Formula & Space group & Case & Functional & Remark & Result & measured \\
\hline
orthorhombic Li$_{2}$ScTa & Pmm2 & -0.75% [100] uniaxial strain & DFT-LDA & - & V/N 18 A^3/atom & - \\
monoclinic ordered YSc$_{0.5}$In$_{0.5}$N$_{2}$ & P2/m & (001) plane strained biaxially by -1.6% & DFT (PBE) & - & electron effective mass m* 0.27 m_0 & - \\
monoclinic GeSi$_{2}$N$_{4}$ & Cc & +1.6% [100] uniaxial strain, lateral dimensions fixed & DFT (PBE) & - & uniaxial stress (tension positive) 5.297 GPa & - \\
La4Zr3O12 & R-3 & - & HSE06 hybrid DFT & - & computed band gap 5.5 eV & - \\
orthorhombic ReCrO$_{4}$ & Immm & +1.5% [001] uniaxial strain & DFT (PBE) & - & net magnetization 0.0 μB per atom & - \\
MoSTe & P3m1 & - & DFT-LDA & - & density of states within about 0.4 eV of the Fermi energy 0.116 states/eV per atom & - \\
monoclinic CoPt$_{2}$NiSi$_{4}$ & Pm & at p = 6 GPa & r2SCAN meta-GGA & - & density of states within about 0.2 eV of the Fermi energy 0.264 states/eV per atom & - \\
2H-WSe$_{2}$ & - & -0.8% [1-100] uniaxial strain & B3PW91 & - & computed band gap 1.8 eV & unstrained WSe2 (layer-type, P63/mmc): band gap = 1.2 eV \\
In2GaYN4 & Cm & - & PET-OMat-S (machine-learned potential) & - & V/N 16 A^3/atom & - \\
ScAlN2 & P3m1 & - & B3LYP & - & computed direct band gap 4.809 eV & - \\
Mg3CdO4 & Pm-3m & - & DFT (PBEsol) & - & V/N 11 A^3/atom & - \\
tetragonal LaRh$_{2}$As$_{2}$ & P4/nmm & (001) plane strained biaxially by +0.75% & DFT (PBE) & - & density of states within about 0.2 eV of the Fermi energy 0.735 states/eV per atom; strain energy 1.109 meV per atom; mean in-plane stress σ$_{∥}$ (positive = tensile) 1.114 GPa & - \\
FeZnB8 & C2/m, monoclinic & - & DFT (PBEsol) & - & density of states within about 0.2 eV of the Fermi energy 0.264 states/eV per atom & - \\
FeSi-type RuSi & P2$_{1}$3 & (001) plane strained biaxially by -2.25% & MACE-MPA-0 (machine-learned potential) & - & V/N 13 A^3/atom & - \\
InGaS2 & P63mc & +3% biaxial strain in the (0001) plane & PET-MAD-S 1.6+D3(BJ) (machine-learned potential) & - & strain energy 14.21 meV per atom; mean in-plane stress σ$_{∥}$ (positive = tensile) 3.006 GPa & - \\
Cu6SnSi & Pmm2 & - & r2SCAN meta-GGA & doubtful: it includes the strain energy of another functional's geometry & formation energy 0.0 eV/atom & - \\
NbW3S8 & P-6m2 & -2.4% biaxial strain in the (0001) plane & PBE+D3(BJ) & - & V/N 17 A^3/atom & - \\
monoclinic TaVP$_{2}$ & C2 & (001) plane strained biaxially by -0.5% & r2SCAN meta-GGA & - & V/N 14 A^3/atom & - \\
orthorhombic TiV$_{3}$O$_{8}$ & Immm & - & DFT (PBE) & - & V/N 10 A^3/atom & - \\
SrPb & Cmcm & - & DFT (PBE) & - & density of states within about 0.2 eV of the Fermi energy 0.445 states/eV per atom; average band velocity magnitude at E$_{F}$ 4.907 10⁵ m/s & - \\
trigonal ordered Al$_{0.5}$Ga$_{0.5}$P & P3m1 & - & r2SCAN+D3(BJ) & - & electron effective mass m* 0.36 m_0 & - \\
tetragonal ordered Ba$_{0.5}$Sr$_{0.5}$HfO$_{3}$ & P4/mmm & P4/mmm chemical order, 67% hetero-pairs & AM05 & doubtful: it includes the strain energy of another functional's geometry & energy relative to the P4/mmm ordering with 33% unlike pairs 1.660 meV per atom & - \\
rhombohedral ordered LiTa$_{0.5}$Nb$_{0.5}$O$_{3}$ & R-3 & - & DFT (PBEsol) & without LO-TO splitting & top zone-centre optical mode 890 cm⁻¹ & - \\
orthorhombic ordered Hf$_{0.5}$Ti$_{0.5}$FeH & Amm2 & (001) plane strained biaxially by -1.6% & DFT (PBE) & - & cell parameter a 4.128 Å; cell parameter along the b axis 2.938 Å; cell parameter along the c axis 10.11 Å; mass per unit volume 9.214 g/cm^3; average nearest-neighbour interatomic distance 1.854 Å; d$_{min}$(Hf–first shell) 2.089 Å & - \\